{"compound": "wurtzite GaN co-doped with Mg (12.5% of cation sites) and Ti (12.5% of cation sites)", "system": "cell and ions relaxed to zero stress, single Ga36Mg6Ti6N48 SQS cell", "method": "PBEsol", "remark": "not checked against measurements", "c-axis longitudinal speed of sound under open-circuit conditions [km s⁻¹]": 7.51}
{"compound": "polar orthorhombic Hf0.5Zr0.5O2 (space group 29) with cation-site Ba at 3.12% and compensating O vacancies on 1.56% of the O sublattice", "system": "(111) growth plane, +2% biaxial strain, disorder represented by a single quasi-random Zr16Hf15BaO63 supercell", "method": "r2SCAN", "remark": "not checked against measurements", "mean static relative permittivity at constant strain": 26.9, "static dielectric constant perpendicular to the film plane at constant strain": 24.9, "mean optical dielectric constant": 4.83, "ε_a at fixed strain (static, long axis)": 22.3, "static dielectric constant along b at fixed strain": 28.7, "ε_cc(0) at fixed strain, c being the polar axis": 29.6}
{"compound": "F6Hg3Nb", "space_group": "P-31m", "system": "after r2SCAN structural relaxation", "method": "LAK + Boltzmann transport with a constant mean free path", "remark": "the same calculation in r2SCAN missed its lab check; without dispersion, so weakly bound layers or chains may lie too far apart; the mean Hall coefficient's sign depends on the scattering that is assumed; may not be converged; so anisotropic that a polycrystal's value can lie far from the mean; numerically unsure, as it hardly conducts in one direction", "effective carrier density derived from the magnitude of the averaged Hall coefficient at 295 K [×10²² cm⁻³]": 1.94}
{"compound": "α-Al2O3", "space_group": "R-3c", "system": "Sb_{Al}, neutral defects, 1 × 10²⁰ cm⁻³, 300 K, RTA", "method": "PBEsol (partly with r2SCAN force constants) + T-matrix and Boltzmann transport", "remark": "the same calculation in r2SCAN missed its lab check; may not be converged in the phonon mesh", "phonon frequency at 50% cumulative lattice thermal conductivity [THz]": 5.0, "phonon mean free path at 50% cumulative thermal conductivity [nm]": 31}
{"compound": "4H-SiC", "space_group": "P63mc", "system": "F on C's site next to a vacancy of C, 4H polytype, charge 0, spin 1/2, on the quasi-cubic site of C and the quasi-cubic site of C, about C1 symmetry, nucleus: Si with 4 C at 1.87 to 1.89 Å, 2.9 Å from the atom with the most spin", "method": "HSE06", "net spin within the atom's Voronoi cell [electrons]": 0.025, "s-projected spin magnetization within the atom's PAW sphere [electrons]": 0.004, "spin-up minus spin-down p occupation in the atom's PAW sphere [electrons]": 0.003, "N_d↑ − N_d↓ in the atom's PAW sphere [electrons]": 0.006}
{"compound": "Ir(111) surface with a 1/4 ML (2×2) oxygen overlayer in fcc hollow sites", "system": "reacted SiH2I2 (split into HISi (on Ir and O), OH (with O from the slab, with no bond to the surface) and I (on Ir)), θ = 0.98 nm⁻²", "method": "r2SCAN on r2SCAN+rVV10 geometries", "remark": "other products may be lower", "electron work function (EWF) with adsorbate [eV]": 5.19}
{"compound": "F_i in low-density a-InGaZnO4 (ρ = 4.75 g/cm³)", "system": "site where it relaxes to a fluoride ion in charge state -1, F coordinated to two In atoms at 2.26 and 2.28 Å, E_F at the CBM, relative to ½F2", "method": "HSE06", "remark": "a learned potential made the glass; not checked against measurements; one site in one model", "defect formation energy, q = -1 [eV]": -3.45}
{"compound": "β-N4Si3", "system": "(H_{i} + v_{N}) complex, charge -2, on the N site with 3 Si at 1.73 to 1.74 Å, atom: N with 3 Si at 1.69 to 1.95 Å, 2.5 Å from the defect", "method": "r2SCAN ΔSCF", "remark": "such values missed their lab check", "N 1s core-level shift relative to the same site in the perfect crystal [eV]": -2.11, "N 1s core-level binding energy shift relative to the average over N sites in the perfect crystal [eV]": -2.01, "initial-state contribution to the N 1s core-level shift relative to the same site in the perfect crystal [eV]": -1.82, "ΔE_B(N 1s) due to final-state effects (vs. the same site in the pristine host) [eV]": -0.29}